Computed values

Compound	Symmetry	Case	Theory	Remark	⁶⁹Ga A-tensor eigenvalue of least magnitude [MHz]	Intermediate-magnitude principal value of the ⁶⁹Ga hyperfine tensor [MHz]	Principal value of A(⁶⁹Ga) with the greatest magnitude [MHz]
wurtzite GaN	-	As_N–Mn_Ga complex, charge 0, spin 2, about C3v symmetry, nucleus: Ga with 4 N at 1.94 to 2.01 Å, 4.55 Å from the atom with the most spin	HSE06	the isotropic part lacks core polarization	5.50	5.50	6.61
wurtzite AlN	P63mc	Ga_Al–Zn_Al complex, charge 0, spin 1/2, about Cs symmetry, nucleus: Ga with 4 N at 1.94 to 1.95 Å, part of the defect, 4.9 Å from the atom with the most spin	HSE06	the isotropic part lacks core polarization	-5.26	-14.4	-14.6
β-Ga2O3	-	Li_Ga–S_O complex, charge +1, spin 1/2, on the Ga site with 4 O at a mean 1.84 Å and the O site with 3 Ga at a mean 1.91 Å, about C1 symmetry, nucleus: Ga with 5 O at 1.93 to 2.07 Å and 1 S at 2.38 Å, 2.38 Å from the atom with the most spin	HSE06	this charge is never the stable one; the isotropic part lacks core polarization	-51.1	-52.0	-55.3
zinc-blende GaAs	F-43m	interstitial Fe, charge +2, spin 2, about C3v symmetry, nucleus: Ga with 4 As at 2.43 to 2.55 Å, 5.02 Å from the atom with the most spin, mean of 3 alike	HSE06	the isotropic part lacks core polarization	1.59	1.69	6.74